[PBEsol] Co3Pt2Pd2Ni in P-4m2, Cu substituting for Pd, 1 in 8: density of states within about 0.4 eV of the Fermi energy = 1.263 states/eV per atom, spin polarization P close to the Fermi level = -58.42 %, total magnetic moment per cell = 30.25 μB, highest spin moment of any atom = 1.890 μB
[PBEsol] Fe3Ir in R-3m, (0001) surface, 3.4 Å film: net spin moment = 2.2 μB/atom
[r2SCAN] FeRhNi2 in I4/mmm: enthalpy of formation = -0.1 eV/atom
[LDA] Ag2HgGeSe3Te in Cm, (010) surface, 8.4 Å film: electron affinity χ = 4.6 eV